First-principles data

MnSe2 (Pa-3), (001) surface, 11.6 Å film
functional: r²SCAN
remark: not the ground state
magnetization M: 1.03 μ_B/atom

BaZn2As2 (Pnma), (010) surface, 4.2 Å thick
functional: revPBE+D3(BJ)
remark: doubtful: it includes the strain energy of another functional's geometry
γ_surf: 0.98 J m-2

Si6Ge5Sn (P3m1)
functional: PW91
density of electronic states g(E) within roughly 0.4 eV on either side of the Fermi level: 0.075 states/eV per atom

SnGe15 (P3m1), substitutional As impurity at the Ge site (site 5 of 15), substitution level 1/45
functional: GGA-PBEsol
calculated electronic gap between occupied and empty levels: 0.000 eV

MnSiN2 (Pna21), substitutional In impurity at the Si site, substitution level 1/8
functional: r²SCAN
substitution energy E_sub: 4.62 eV

V2PAsS6 (Cm)
functional: LDA
density of electronic states g(E) within roughly 0.2 eV on either side of the Fermi level: 0.537 states/eV per atom
near-EF spin polarization: 98.61 %
largest on-site spin moment: 2.113 μB

Cd3S2Se (P3m1)
functional: Stillinger-Weber (force field)
average volume per atom: 25.8 Å³ per atom

TiO2(B) (C2/m), (100) surface, 17.5 Å film
functional: GGA-PBEsol
calculated electronic band gap: 2.78 eV
measured: TiO2 (TiO2 (B), C2/m): band gap 3.0 eV (n-type)

Ru2PAs (Pmc21), (010) surface, 19.5 Å thick
functional: GGA-PBEsol
remark: doubtful: it includes the strain energy of another functional's geometry
γ_surf: 2.28 J m-2

GaAl2As3 (Immm)
functional: GGA-PBEsol
density of electronic states g(E) within roughly 0.2 eV on either side of the Fermi level: 0.469 states/eV per atom

SrNi2As2, film with its surfaces parallel to the (101) planes, roughly 8 angstroms thick, using the ordered phase's crystallographic axes
functional: PW91
density of electronic states g(E) within roughly 0.2 eV on either side of the Fermi level: 0.709 states/eV per atom

TiNbAlC (P-3m1), neutral C interstitial, 32-atom cell, from the pure elements
functional: GGA-PBE
defect formation enthalpy ΔHf: 1.12 eV